1. reaction cyclo[CCCCHCHCH]* → CCHCHCHCC* on Si-terminated tetragonal WSi2(112) precovered with 14.5 Si per nm², in-plane cell area 1.24 nm²: optB88-vdW//rev-vdW-DF2 (remark: the same calculation in rev-vdW-DF2 missed its lab check on clean surfaces' barriers; the surface itself rearranges; the layer rearranges into a lower form than its reference; the search may have missed a lower arrangement of the layer) E_a from the adsorbed reactant 2.31 eV
2. Si3H8* → SiH3SiH2* + SiH3* on C54-TiSi2(111) (Si-terminated) with 5.9 I/nm² preadsorbed, in-plane cell area 1.36 nm²: optB88-vdW//rev-vdW-DF2 (remark: the same calculation in rev-vdW-DF2 missed its lab check on clean surfaces' barriers; it may split as it lands; the layer has a lower arrangement that the search missed; the layer rearranges into a higher form than its reference, and a lower one may exist) E_a from the adsorbed reactant 1.54 eV
3. HCOOH* → HCO* + OH* on CH2CHCH2-precovered Rh(211) (2.8 CH2CHCH2/nm²), in-plane cell area 1.07 nm²: r2SCAN+rVV10//rev-vdW-DF2 (remark: the same calculation in rev-vdW-DF2 missed its lab check on clean surfaces' barriers; the layer rearranges into a higher form than its reference, and a lower one may exist; the slab's lower magnetic state isn't used) E_a from the adsorbed reactant 0.52 eV, difference in gas-referenced transition-state energy between the covered and clean surfaces (covered − clean) 0.31 eV
4. I loss from cyclic CH(SiI3)CHCHCHCH* to cyclic CH(SiI2)CHCHCHCH* and adsorbed I on Si-terminated Mo5Si3(110): rev-vdW-DF2 (remark: this method missed its lab check; an earlier saddle may be higher) E_a from the adsorbed reactant 0.42 eV, transition-state level on the energy profile, with the gas-phase reactant as zero -1.45 eV